Calculated properties

Formula & Space group & Theory & Bulk modulus [GPa] \\
\hline
MnIr$_{2}$Al$_{4}$ & R$\bar{3}$m, no. 166 & r²SCAN & 168 \\
ordered Hf$_{0.75}$Zr$_{0.25}$Ru & C2/m, no. 12 & PET-OMAD-S (machine-learned potential) & 193 \\